Simulation summary

With DFT (LDA), we obtain for MoW (1 0 0) [#129] (8.9 Å film) a workfunction of 5.20 eV.

Calculations on the (010) surface of Nb4Ni [Fmmm] (6.4 Å film) with SOGGA yield a workfunction of 4.40 eV.

Calculations on MoSi2W (1 1 0) [#99] (6.7 Å film) with optB86b-vdW yield a workfunction of 4.67 eV.

With DFT-PBEsol, we obtain for a slab model of the (110) surface of Au3Pt (about 8 Å thick ({100} on the underlying cubic axes)) a workfunction of 5.38 eV.

Calculations on PdPt3W2 (1 1 0) [#25] (9.0 Å film) with DFT (LDA) yield a workfunction of 5.58 eV.

With DFT-r2SCAN, we obtain for the (100) surface of TaNi2Al5 [I4/mmm] (7.9 Å film) a workfunction of 4.45 eV.

Calculations on the (110) surface of ScTiIrNi [F-43m] (4.4 Å film) with rev-vdW-DF2 yield a workfunction of 3.82 eV.

With LDA+SOC, we obtain for CoPtZn2 (1 1 0) [#225] (4.2 Å film) a workfunction of 4.87 eV.

With DFT-HSE06, we obtain for Cu2NiSr (11-20) [#166] (4.1 Å film) a workfunction of 3.65 eV.

Calculations on Au4BiPd5 (1 1 0) [#123] (9.5 Å film) with DFT-r2SCAN yield a workfunction of 4.91 eV.

Calculations on CaPZr (1 0 0) [#129] (6.2 Å film) with DFT (LDA) yield a workfunction of 3.59 eV.

With DFT-PBEsol, we obtain for Heusler GdInPd2 (1 1 0) (9.5 Å film) a workfunction of 3.38 eV.

Calculations on C3Ta2Y2 (0 0 1) [#12] (5.4 Å film) with r2SCAN+D3(BJ) yield a workfunction of 3.93 eV.

With DFT-r2SCAN, we obtain for the (100) surface of Ti3Zn2Ga [Cmmm] (7.9 Å film) a workfunction of 4.09 eV.

With r2SCAN+SOC, we obtain for the (101) surface of Ta5W4Cu [P4/mmm] (12.6 Å film) a workfunction of 3.94 eV.

With DFT-PBEsol, we obtain for Sc3Y4 (1 0 1) [#139] (6.8 Å film) a workfunction of 3.13 eV.

With HISS+SOC, we obtain for a slab model of the (001) surface of AuInLa (about 12 Å thick (on the ordered crystal's own axes), with Sr for the outermost La) a workfunction of 2.77 eV.

With r2SCAN+rVV10, we obtain for MnSbTi (1 0 0) [#62] (13.4 Å film) (remark: doubtful) a workfunction of 3.79 eV.

Calculations on Mo2Zn (10-10) [#164] (11.5 Å film) with DFT-r2SCAN yield a workfunction of 3.86 eV.

With DFT-HSE06, we obtain for Ga5MoSc2 (1 0 0) [#107] (12.3 Å film) a workfunction of 4.38 eV.

With DFT-r2SCAN, we obtain for HfOTi2 (1 0 0) [#65] (9.2 Å film) a workfunction of 4.04 eV.

Calculations on B4Mn2Mo (1 0 0) [#71] (7.5 Å film) with DFT-HSE06 (remark: doubtful) yield a workfunction of 4.87 eV.

With DFT-r2SCAN, we obtain for Hf3N6Sc2Y (0 1 0) [#12] (9.6 Å film) a workfunction of 2.74 eV.

Calculations on Pd2Sc2Sn (1 0 0) [#127] (11.2 Å film) with DFT-HSE06 yield a workfunction of 3.30 eV.